Simulation summary

Formula & Symmetry & Case & Method & Result \\
\hline
Zr₅GaGe₂ & I4/mcm & lattice fixed to that of Zr₅GaSn₂ & r²SCAN & mean distance to the nearest neighbour 2.876 Å; mean distance from the Ge site to its 10 nearest neighbours 3.064 Å \\
AgCuO₂ & P2₁/c & under +5.4% shear between [100] and [010] & r²SCAN & mean distance to the nearest neighbour 1.931 Å; shortest distance from Cu to its first shell of neighbours 1.850 Å; longest distance from Cu to its first shell of neighbours 1.883 Å \\
Sc₅GaN₆ & C2/m & +3% (001) biaxial strain, out-of-plane dimension fixed & HSE & mean distance to the nearest neighbour 2.260 Å; shortest distance from Sc to its first shell of neighbours 2.254 Å; longest distance from Sc to its first shell of neighbours 2.302 Å \\
MgLi₃ & Pm-3m & lattice fixed to that of MgGa₃ & GGA-PBEsol & mean distance to the nearest neighbour 2.930 Å; mean distance from the Li site to its 12 nearest neighbours 2.930 Å \\
NiCuPTe₂ & Cmc2₁ & lattice fixed to that of PtCuPTe₂ & r²SCAN & mean distance to the nearest neighbour 2.517 Å; mean distance from the Ni site to its 6 nearest neighbours 2.556 Å \\
Ba₅Ga₆ & P-6m2 & lattice fixed to that of Ba₅Al₆ & r²SCAN & mean distance to the nearest neighbour 3.156 Å; mean distance from the Ga site to its first shell of neighbours 3.196 Å \\
ZrS₂ & P6₃mc & +1% (0001) biaxial strain, out-of-plane dimension fixed & HSE06+D3 & mean distance to the nearest neighbour 2.564 Å; shortest distance from Zr to its first shell of neighbours 2.564 Å; longest distance from Zr to its first shell of neighbours 2.565 Å \\
MnMoAs₂ & Pmn2₁ & two-up, two-down spin sequence & GGA-PBEsol & mean distance to the nearest neighbour 2.452 Å \\
Ta₃VIr₂ & Fmm2 & lattice fixed to that of Ta₃VCo₂ & r²SCAN & mean distance to the nearest neighbour 2.529 Å; mean distance from the Ir site to its 10 nearest neighbours 2.555 Å \\
AgYIn2I6 & R3 & on the lattice of KYIn2I6 & HSE & mean distance to the nearest neighbour 3.018 Å; mean distance from the Ag site to its 6 nearest neighbours 3.795 Å \\
Sr2CaSe3 & Cmcm & +1.12% shear strain between [001] and [010] & HSE & mean distance to the nearest neighbour 3.057 Å; shortest distance from Se to its first shell of neighbours 3.022 Å; longest distance from Se to its first shell of neighbours 3.159 Å \\
La₅Y₃Sb₈ & R-3m & +2.25% (0001) biaxial strain, out-of-plane dimension fixed & r²SCAN & mean distance to the nearest neighbour 3.237 Å; shortest distance from La to its first shell of neighbours 3.264 Å; longest distance from La to its first shell of neighbours 3.321 Å \\